At the DFT (r2SCAN) level, AlMg11GdSi11O36 (space group Pm) (remark: the magnetic order is undecided) shows a magnetic moment of 0.12 μ_B/atom.
According to DFT (r2SCAN), Bi4Ag3O12 (space group Im-3) has a magnetic moment of 0.00 μ_B/atom.
At the DFT (r2SCAN) level, MoTi15AgY15O56 (space group R-3m) shows a density ρ of 5.05 g/cm³, a signed distance to the hull of all other phases (positive above) of 17 meV atom⁻¹ and an E_coh of 6.92 eV atom⁻¹.
At the DFT (r2SCAN) level, Cd3HgTe4 (space group P-43m) shows a high-frequency dielectric constant ε∞ (r2SCAN) of 8.77.
At the G0W0 from r2SCAN level, Zn3As2O6 (space group Pbam) (start: r²SCAN) shows a G0W0-corrected r2SCAN minimum direct band gap of 5.90 eV and a minimum direct gap minus fundamental gap from G0W0 on top of r2SCAN of 0.00 eV.
According to r2SCAN+rVV10, Rh2IrS4 (space group P-1) (no spin) has a density ρ of 7.86 g/cm³, an E_coh of 4.99 eV atom⁻¹ and a total DOS at the Fermi energy of 0.387 per eV per atom.
At the DFT (r2SCAN) level, Ta3ZnAg3BaO12 (space group R-3) shows a B0 of 180 GPa.
At the r2SCAN+U level, Cs2CuV2O8 (space group P21) (element: O, face: (0 0 1)) shows a surface V_O formation energy of -1.04 eV.
According to DFT (r2SCAN), perovskite RhScO3 has an atomic volume of 10.4 A^3/atom.
According to r2SCAN+rVV10, the (001) surface of Cd3TeSe2 (space group I-4m2) has a specific surface energy of 0.51 J/m².
According to hybrid DFT (HSE06), CdCu2O4 (space group Fddd) has a calculated smallest direct gap of 2.36 eV and a calculated band-gap energy (incl. SOC) of 2.19 eV.
At the DFT (r2SCAN) level, the (011) surface of ScCu12Bi10GdSr12S36 (space group Pm) shows a specific surface energy of 0.44 J/m².
At the r2SCAN+rVV10 level, In4Mg2SeS7 (space group Cm) shows a modulus of elasticity in shear of 28 GPa and a Young's modulus E of 74 GPa.
According to hybrid DFT (HSE06), c-zirconium(IV) nitride (space group I-43d) has a calculated smallest direct gap of 1.56 eV and a calculated band-gap energy (incl. SOC) of 1.53 eV. As measured, it has a band gap of 1.6 eV (cubic (c-Zr3N4)) and a band gap of 1.6 eV (cubic Th3P4 type, direct; spectroscopy combined with theory, soft X-ray spectroscopy).
At the an estimate of Ce³⁺'s light (r2SCAN+U ΔSCF and a learned potential's force constants, scaled to measurement) level, BaCaSiO4 (space group P3m1) (remark: in a strongly distorted host) shows a predicted energy of the 5d–4f luminescence of Ce³⁺ of 2.84 eV.
According to hybrid DFT (HSE06), ZnMgO2 (space group R-3m) has an E_f of -2.11 eV atom⁻¹.
According to DFT (r2SCAN), La6Cs2Ge5Se7 (space group P1) has a B0 of 33 GPa.
According to r2SCAN+rVV10, W3TaCsSe2S6 (space group P63/mmc) has a surface energy weighted by Wulff facet area fractions of 0.54 J/m² and an elongation of the Wulff polyhedron of 1.
At the RPBE level, the (001) surface of TiPt2Cd (space group P4/mmm) shows an energy of hydrogen adsorption with the revised Perdew–Burke–Ernzerhof (RPBE) functional of 0.06 eV.
According to r2SCAN+U, Ba4Fe3TiS8O32 (space group P-1) has an E_f of -2.12 eV atom⁻¹.
At the hybrid DFT (HSE06) level, B6PoO12 (space group R-3) shows a calculated band-gap energy of 2.93 eV.
According to r2SCAN+U, Mo7Ta8CuO32 (space group Fmmm) has a density ρ of 7.85 g/cm³ and a signed distance to the hull of all other phases (positive above) of 46 meV atom⁻¹.
According to DFT (r2SCAN), Al6Fe (space group Cmcm) has a magnetic moment of 0.00 μ_B/atom.
At the DFT (r2SCAN) level, Be2SiC2 (space group P42/nmc) shows an atomic volume of 8.2 A^3/atom.
At the DFT (r2SCAN) level, the (10-10) surface of Zr3Ta2Ga3C (space group P63/mcm) shows a work function of 4.96 eV.
At the r2SCAN+rVV10 level, the (311) surface of Mg2CdF6 (space group Pbcn) shows a specific surface energy of 0.81 J/m².
At the r2SCAN+rVV10 level, barium oxide (space group P4/nmm) shows a density ρ of 6.44 g/cm³, a signed distance to the hull of all other phases (positive above) of 100 meV atom⁻¹ and an E_coh of 5.27 eV atom⁻¹. As measured, BaO (Fm-3m) has a cohesive energy of 983 kJ/mol (298.15 K, enthalpy of atomisation at 298 K). As measured, BaO (halite, Fm-3m) has a density of 6.09 g/cm³ (calculated from molar volume).
At the r2SCAN+rVV10 level, samarium oxybromide (space group P4/nmm) shows an energy gain upon hole self-trapping of 0.21 eV and a self-trapped hole (STH) level above Ev of 1.04 eV.
At the DFT (r2SCAN) level, InHfB (space group P-3m1) shows an atomic volume of 16.3 A^3/atom.
According to r2SCAN+rVV10, tetraindium tritelluride (space group Pnnm) has a surface energy weighted by Wulff facet area fractions of 0.44 J/m², a relative area of the most exposed facet family in the Wulff construction of 23 %, a flatness of the equilibrium crystal habit of 1.04, an elongation of the Wulff polyhedron of 1.31, an ECS sphericity of 0.94 and a formation energy E_f of 5 nm NPs of -0.265 eV atom⁻¹.
At the r2SCAN+rVV10 level, Na8Hf(SO4)6 (space group P-3) shows an E_f of -2.02 eV atom⁻¹.
At the r2SCAN+rVV10 level, the (210) surface of Mo3CrLi4Cs4O16 (space group P-43m) (NSP calculation) (remark: perhaps lowered by a distortion) shows a specific surface energy of 0.51 J/m².